Computed values

With PBEsol, we obtain for MoSi3C4 [P3m1] a density of states within about 0.2 eV of the Fermi energy of 0.260 states/eV per atom, a Hill-averaged shear modulus GH of 90.74 GPa, an isotropic Young's modulus in the Voigt–Reuss–Hill (VRH) scheme of 239.5 GPa, an elastic modulus C11 of 390.2 GPa, an elastic modulus C12 of 144.1 GPa and an elastic modulus C13 of 113.6 GPa. With r2SCAN, we obtain for Sr2NbTiO6 [P4/mmm] (+1% biaxial strain in the (001) plane) a density of states within about 0.2 eV of the Fermi energy of 0.225 states/eV per atom, an E_strain of 2.803 meV per atom and a mean in-plane stress (negative in compression) of 3.789 GPa. With LDA, we obtain for Fe3Co [Cmmm] (-3% uniaxial strain along [010]) a density of states within about 0.2 eV of the Fermi energy of 0.905 states/eV per atom, an average Fermi velocity of 3.122 10⁵ m/s, a spin polarisation in the vicinity of the Fermi level of -17.60 % and a highest spin moment of any atom of 2.456 μ_B. Calculations on FeIrMn2 [Fm-3m] (+0.5% uniaxial strain along [001]) with PBEsol yield a density of states within about 0.2 eV of the Fermi energy of 0.955 states/eV per atom, an average Fermi velocity of 2.952 10⁵ m/s, a spin polarisation in the vicinity of the Fermi level of 80.73 % and a highest spin moment of any atom of 2.693 μ_B. With PBE, we obtain for TiPtPd2Si4 [Pm] (-2% uniaxial strain along [010]) a density of states within about 0.2 eV of the Fermi energy of 0.551 states/eV per atom. Calculations on B2 cobalt aluminide [Pm-3m] (at 3 GPa) with PBE yield a density of states within about 0.2 eV of the Fermi energy of 0.415 states/eV per atom, an average Fermi velocity of 2.892 10⁵ m/s, an orientationally averaged unscreened plasma frequency of 3.996 eV and a bulk resistivity × MFP, directional mean of 17.08 10⁻¹⁶ Ω m². Calculations on Nb2VRu3Si3 [Amm2] with PBE yield a density of states within about 0.2 eV of the Fermi energy of 0.825 states/eV per atom. With PBEsol, we obtain for CoNi2Si6 [P-3m1] (+2.4% uniaxial strain along [0001]) a density of states within about 0.2 eV of the Fermi energy of 0.193 states/eV per atom and a uniaxial normal stress (compression negative) of 5.629 GPa.